Calculated properties

ilmenite-type calcium stannate(10-17) by r²SCAN → surface energy 1.10 J/m²
Cd2InSbS2(010) (Imm2, #44) by r²SCAN → surface energy 0.40 J/m²
Ta8MoGa2Sn(110) (P4_2/mmc, #131) by r²SCAN → surface energy 2.24 J/m²
In4AsP3 (Amm2), (124) surface by r²SCAN+rVV10 → surface energy 0.80 J/m²
Cs2CdSnTe4 (Fddd), (011) surface by r²SCAN+rVV10 → surface energy 0.18 J/m²
Ag2SiTe2Se(100) (Cmc2_1, #36) by r²SCAN → surface energy 0.10 J/m²
MnNi7(331) (Fm-3m, #225) by r²SCAN → surface energy 2.38 J/m²
Fe3Be2Si3(110) (P4/mmm, #123), without spin polarization by GGA-PBEsol → surface energy 2.11 J/m²
Mg5Cd2Ga(112) (I4/mcm, #140) by r²SCAN → surface energy 0.67 J/m²
Ag6Ge4Si6P12S(100) (I-43m, #217) by r²SCAN → surface energy 0.99 J/m²
CdIn6Sb4Se4(110) (F-43m, #216) by r²SCAN+rVV10 → surface energy 0.48 J/m²
KAl3SnP4 (R3m), (11-20) surface by r²SCAN+rVV10 → surface energy 1.04 J/m²